orthorhombic SrCuVO₄(OH) (P2₁2₁2₁) | r2SCAN+U | number of 1s electrons per hydrogen atom in filled states 0.3 | barycentre of the filled part of the H 1s band referenced to the valence band edge Ev -6.24 eV
C6H18Cl2N18NiO4 (P3) | r2SCAN+rVV10 | number of 2p electrons per nitrogen atom in filled states 3.6 | barycentre of the filled part of the N 2p band referenced to the valence band edge Ev -5.59 eV | number of 1s electrons per hydrogen atom in filled states 0.5 | barycentre of the filled part of the H 1s band referenced to the valence band edge Ev -7.71 eV | number of 3p electrons per chlorine atom in filled states 3.5 | barycentre of the filled part of the Cl 3p band referenced to the valence band edge Ev -2.81 eV
antiperovskite Sc₃TlC | DFT-r2SCAN | number of 3d electrons per scandium atom in filled states 1.7 | band center ε_3d − EF of occupied Sc states -2.02 eV | number of 6s electrons per thallium atom in filled states 1.4 | band center ε_6s − EF of occupied Tl states -7.03 eV | number of 6p electrons per thallium atom in filled states 2.9 | band center ε_6p − EF of occupied Tl states -1.61 eV
rhombohedral cesium zinc manganese iodide (CsZn₂MnI₈) (R-3) | r2SCAN+U+rVV10 | number of 5p electrons per cesium atom in filled states 6.0 | band center ε_5p − EF of occupied Cs states -7.49 eV | number of 3d electrons per zinc atom in filled states 10 | band center ε_3d − EF of occupied Zn states -6.30 eV | number of 3d electrons per manganese atom in filled states 5.3 | band center ε_3d − EF of occupied Mn states -3.93 eV
triclinic TlC₃H₂Se (P-1) | DFT-r2SCAN | number of 4p electrons per selenium atom in filled states 4.3 | barycentre of the filled part of the Se 4p band referenced to the valence band edge Ev -2.25 eV
layered LiRhO2 (R-3m) | DFT-r2SCAN | number of 4d electrons per rhodium atom in filled states 7.4 | barycentre of the filled part of the Rh 4d band referenced to the valence band edge Ev -2.43 eV | number of 2p electrons per oxygen atom in filled states 5.0 | barycentre of the filled part of the O 2p band referenced to the valence band edge Ev -4.56 eV
monoclinic MoNiIr intermetallic (P2₁/m) | DFT-r2SCAN | number of 4d electrons per molybdenum atom in filled states 5.3 | band center ε_4d − EF of occupied Mo states -3.07 eV | number of 3d electrons per nickel atom in filled states 8.8 | band center ε_3d − EF of occupied Ni states -2.04 eV | number of 5d electrons per iridium atom in filled states 7.8 | band center ε_5d − EF of occupied Ir states -3.81 eV
orthorhombic lanthanum copper tin sulfide (La₂CuSnS₅) (Cmc2₁) | DFT-r2SCAN | number of 5d electrons per lanthanum atom in filled states 1.8 | number of 4f electrons per lanthanum atom in filled states 0.2 | band center ε_4f − EF of occupied La states -2.46 eV | number of 3d electrons per copper atom in filled states 9.7 | band center ε_3d − EF of occupied Cu states -2.28 eV | number of 5s electrons per tin atom in filled states 1.6
tetragonal NiRuIrPt intermetallic (P4mm) | DFT-r2SCAN | number of 3d electrons per nickel atom in filled states 8.8 | band center ε_3d − EF of occupied Ni states -1.96 eV | number of 4d electrons per ruthenium atom in filled states 7.2 | band center ε_4d − EF of occupied Ru states -3.34 eV | number of 5d electrons per iridium atom in filled states 7.8 | band center ε_5d − EF of occupied Ir states -3.91 eV
triclinic C₃₂H₃₀Ag₂N₄O₈ (P-1) | r2SCAN+rVV10 | number of 2p electrons per nitrogen atom in filled states 3.4 | barycentre of the filled part of the N 2p band referenced to the valence band edge Ev -5.10 eV | number of 1s electrons per hydrogen atom in filled states 0.6 | barycentre of the filled part of the H 1s band referenced to the valence band edge Ev -6.57 eV
MnPtPaO6 (C2/c) | DFT-r2SCAN | number of 3d electrons per manganese atom in filled states 4.9 | barycentre of the filled part of the Mn 3d band referenced to the valence band edge Ev -3.19 eV | number of 5d electrons per platinum atom in filled states 7.6 | barycentre of the filled part of the Pt 5d band referenced to the valence band edge Ev -4.68 eV | number of 6d electrons per protactinium atom in filled states 1.5 | barycentre of the filled part of the Pa 6d band referenced to the valence band edge Ev -4.81 eV
CsTlF3 (Fm-3m) | DFT-r2SCAN | number of 5p electrons per cesium atom in filled states 5.9 | barycentre of the filled part of the Cs 5p band referenced to the valence band edge Ev -7.01 eV | number of 6s electrons per thallium atom in filled states 1.2 | barycentre of the filled part of the Tl 6s band referenced to the valence band edge Ev -3.33 eV | number of 6p electrons per thallium atom in filled states 0.5 | barycentre of the filled part of the Tl 6p band referenced to the valence band edge Ev -4.16 eV
monoclinic strontium yttrium silver sulfide (SrYAgS₃) (C2/m) | DFT-r2SCAN | number of 4d electrons per silver atom in filled states 9.8 | barycentre of the filled part of the Ag 4d band referenced to the valence band edge Ev -3.52 eV | number of 4d electrons per yttrium atom in filled states 1.8 | number of 3p electrons per sulfur atom in filled states 5.0 | barycentre of the filled part of the S 3p band referenced to the valence band edge Ev -2.72 eV
ThInH (Cmcm) | DFT-r2SCAN | number of 6d electrons per thorium atom in filled states 2.7 | band center ε_6d − EF of occupied Th states -2.80 eV | number of 5f electrons per thorium atom in filled states 0.5 | band center ε_5f − EF of occupied Th states -1.82 eV | number of 5s electrons per indium atom in filled states 1.0 | band center ε_5s − EF of occupied In states -6.02 eV
orthorhombic Ag₃GaAl₂ intermetallic (Pmmn) | DFT-r2SCAN | number of 3p electrons per aluminum atom in filled states 2.3 | band center ε_3p − EF of occupied Al states -4.24 eV
triclinic C₁₂H₃₄Cl₂N₄O₂P₂Pt (P-1) | r2SCAN+rVV10 | number of 3p electrons per chlorine atom in filled states 5.7 | barycentre of the filled part of the Cl 3p band referenced to the valence band edge Ev -0.73 eV
CsTm(SeO3)Cl2 (P21/c) | DFT-r2SCAN | number of 3p electrons per chlorine atom in filled states 5.6 | barycentre of the filled part of the Cl 3p band referenced to the valence band edge Ev -0.61 eV | number of 2p electrons per oxygen atom in filled states 4.9 | barycentre of the filled part of the O 2p band referenced to the valence band edge Ev -2.39 eV
monoclinic cerium silver fluoride (CeAgF₅) (C2/c) | DFT-r2SCAN | number of 4d electrons per silver atom in filled states 9.9 | barycentre of the filled part of the Ag 4d band referenced to the valence band edge Ev -0.81 eV | number of 5d electrons per cerium atom in filled states 1.1 | barycentre of the filled part of the Ce 5d band referenced to the valence band edge Ev -4.63 eV | number of 4f electrons per cerium atom in filled states 0.8 | barycentre of the filled part of the Ce 4f band referenced to the valence band edge Ev -3.09 eV
Ba2Pt6CuSi (R-3m) | DFT-r2SCAN | number of 3p electrons per silicon atom in filled states 2.9 | band center ε_3p − EF of occupied Si states -4.16 eV
orthorhombic Ca₂Au₃In₄ intermetallic (Pnma) | DFT-r2SCAN | number of 5d electrons per gold atom in filled states 9.7 | band center ε_5d − EF of occupied Au states -5.02 eV | number of 5s electrons per indium atom in filled states 1.3 | band center ε_5s − EF of occupied In states -5.76 eV | number of 5p electrons per indium atom in filled states 2.5 | band center ε_5p − EF of occupied In states -3.12 eV
rhombohedral Ag₄Sb₃Se₈ (R-3m) | r2SCAN+rVV10 | number of 4d electrons per silver atom in filled states 9.8 | band center ε_4d − EF of occupied Ag states -4.07 eV | number of 5s electrons per antimony atom in filled states 1.8 | band center ε_5s − EF of occupied Sb states -8.84 eV | number of 5p electrons per antimony atom in filled states 2.5 | number of 4p electrons per selenium atom in filled states 4.6
orthorhombic thallium zinc rhodium fluoride (TlZnRhF₆) (Imma) | DFT-r2SCAN | number of 4d electrons per rhodium atom in filled states 7.1 | barycentre of the filled part of the Rh 4d band referenced to the valence band edge Ev -1.94 eV | number of 2p electrons per fluorine atom in filled states 5.6 | barycentre of the filled part of the F 2p band referenced to the valence band edge Ev -4.41 eV
tetragonal Nb₂NiRh intermetallic (P4/mmm) | DFT-r2SCAN | number of 4d electrons per niobium atom in filled states 4.3 | band center ε_4d − EF of occupied Nb states -2.45 eV | number of 3d electrons per nickel atom in filled states 8.7 | band center ε_3d − EF of occupied Ni states -2.00 eV | number of 4d electrons per rhodium atom in filled states 8.2 | band center ε_4d − EF of occupied Rh states -3.19 eV
monoclinic thallium actinium plutonium selenide (Tl₃Ac₂PuSe₆) (C2/m) | r2SCAN+rVV10 | number of 6d electrons per plutonium atom in filled states 2.0 | number of 5f electrons per plutonium atom in filled states 5.3 | barycentre of the filled part of the Pu 5f band referenced to the valence band edge Ev -0.55 eV | number of 4p electrons per selenium atom in filled states 4.5 | barycentre of the filled part of the Se 4p band referenced to the valence band edge Ev -2.18 eV